Calculated properties

| Crystal | System | Theory | Remark | C 1s BE (vs. E_vac of the adsorbate-free surface, one-point calibration to experiment) [eV] |
|---|---|---|---|---|
| surface-hydroxylated m-HfO2(-111) (2.3 OH_t and 2.3 OH_br per nm²) | C atom (bonded to 3 H and N; one of 6 alike) of intact adsorbed SiH(NMe2)3, surface coverage 0.76 nm⁻² | r2SCAN ΔSCF on r2SCAN+rVV10 geometries | its lab check passed, but had no case like this | 290.49 |